- zincblende CdTe (space group F-43m, no. 216): QSGW computed energy band gap 2.04 eV; vs measured: band gap = 1.56 eV (0 K)
- BaKO<sub>6</sub>SbZr (space group P4/mmm, no. 123): r²SCAN computed energy band gap 2.91 eV
- Bi4TeS5 (space group P2/m): HSE computed energy band gap 1.35 eV
- BaHfS3 (space group Pnma): HSE computed energy band gap 2.04 eV
- Al<sub>9</sub>BaCsMg<sub>7</sub>N<sub>16</sub>Sr<sub>2</sub> (space group P1, no. 1): HSE computed energy band gap 3.77 eV
- Br<sub>3</sub>CsGa (space group Fm-3m, no. 225): HSE06+D3 computed energy band gap 1.40 eV
- CdS<sub>4</sub>Tb<sub>2</sub> (space group Fd-3m, no. 227): HSE (remark: 4f levels left out) computed energy band gap 1.99 eV
- kyawthuite (BiO<sub>4</sub>Sb): DD-RSH-CAM with spin-orbit coupling computed energy band gap 4.91 eV